Simulation summary

tetragonal TiNi₆Ge [P4/mmm, No. 123], neutral V(Ni) defect (next to 4 Ge and 8 Ni), 32-atom host supercell, chemical potentials taken from the elemental phases | r2SCAN meta-GGA | defect formation energy: 1.09 eV
monoclinic ordered Hf₀.₅Ti₀.₅VSe₄ [C2/m, No. 12], two-dimensional (2D) nanosheet, 1-layer | vdW-DF-cx | density of states within about 0.2 eV of the Fermi level: 0.481 states/eV per atom | spin polarisation near the Fermi level: 79.38 % | largest spin moment on one atom: 1.285 μB
SnGe6Si [Amm2], neutral Si-on-Ge antisite (site 2 of 4), 32-atom cell, from the pure elements | DFT (PBEsol) | defect formation energy: 0.07 eV
orthorhombic TiNi₂Cu [Pmmn, No. 59], (100)-oriented surface, 8.3 Å slab | HSE06 hybrid DFT (remark: doubtful: it includes the strain energy of another functional's geometry) | surface energy: 2.01 J/m2
trigonal SrLaCu₂As₂ [P-3m1, No. 164], Ba(Sr) defect, 1 of 4 replaced | r²SCAN+SOC (remark: doubtful: it includes the strain energy of another functional's geometry) | substitution energy: 0.25 eV
MnNiSn [F-43m], (110) surface, 10.2 Å film | r2SCAN meta-GGA | work function: 4.34 eV
rhombohedral ordered Sb₂Se₀.₅Te₂.₅ [R3m, No. 160], P(Se) defect, 1 of 4 replaced | r²SCAN+D3(BJ) | lattice constant a: 4.209 Å | lattice constant c: 60.84 Å | mean distance from the doped site to its 3 nearest neighbours: 2.669 Å | change in volume per atom: -1.731 %
LaCu2Sb2S2O4 [Fmmm] | vdW-DF-cx | density of states within about 0.4 eV of the Fermi level: 0.367 states/eV per atom
orthorhombic BaPtZn₄ [Pmma, No. 51], neutral V(Ba) defect, 24-atom host supercell, chemical potentials taken from the elemental phases | r2SCAN meta-GGA | defect formation energy: 2.82 eV
BaRuZnP, (100) slab, around 8 Å in thickness, indices relative to the ordered structure's axes, outermost Ru exchanged for Os | DFT (PBEsol) | work function: 2.94 eV
tetragonal ScFe₄As₂ [P4₂/mnm, No. 136] | r2SCAN meta-GGA | net moment: 1.48 μB/atom
SnGe3Se3Te [Cm] | PET-OMat-S (machine-learned potential) | energy of formation: -0.24 eV/atom